Simulation summary

1. SrCaCu₂ (space group Amm2, no. 38): r2SCAN theoretical energy gap 0.00 eV
2. dinitrogen oxide (space group Pnma, no. 62): r2SCAN+rVV10 CBM effective mass 2.10 mₑ
3. Tl₂Pu₂TiS₆ (space group C2/m, no. 12): r2SCAN+rVV10 shifted to the HSE06 gap theoretical optical absorption onset relative to Eg 0.33 eV, photon energy hν at the 10 per micron onset of direct absorption 1.59 eV, coefficient of direct absorption for 589 nm light 22 per μm, ideal solar conversion efficiency of a 0.5 micron thick PV cell without phonon-assisted absorption 23.2 %
4. Ti3Co4Ga (space group R-3m): r2SCAN real permittivity ε′ at 633 nm 22, absorptive part ε2 of the complex permittivity for 633 nm light 29
5. Ti₃VAl₂ (space group Cmmm, no. 65): r2SCAN C11 223 GPa, C12 31.8 GPa, C13 117 GPa, C22 227 GPa, C23 107 GPa, C33 144 GPa
6. WNi14Ga (space group P4/mmm): r2SCAN occupation n_4p per Ga atom 2.7, centre of gravity of the occupied Ga 4p states with respect to the Fermi energy -4.56 eV
7. CaMn₅P₃ (space group Cmcm, no. 63): r2SCAN net spin moment 0.34 μB per atom
8. Ti₆FeCo (space group Amm2, no. 38): r2SCAN net spin moment 0.00 μB per atom
9. Y₂NiAuAl₆ (space group P4mm, no. 99): r2SCAN occupation n_3p per Al atom 2.3, centre of gravity of the occupied Al 3p states with respect to the Fermi energy -3.23 eV
10. Ti₂NbIn (space group Cmcm, no. 63): r2SCAN occupation n_5p per In atom 2.6, centre of gravity of the occupied In 5p states with respect to the Fermi energy -2.31 eV
11. Tl₂Ca₂O₅ (space group Cmc2₁, no. 36): r2SCAN b-axis hole mass mh,b 2.2 mₑ, effective mass of holes in the c direction 2.8 mₑ, hole effective mass along [100] 3.1 mₑ
12. RbNa₂InBr₆ (space group R3, no. 146): r2SCAN+rVV10 average Bader volume of Rb 28.8 Å3, average Bader volume of Na 9.8 Å3, average Bader volume of In 15.4 Å3, average Bader volume of Br 41.8 Å3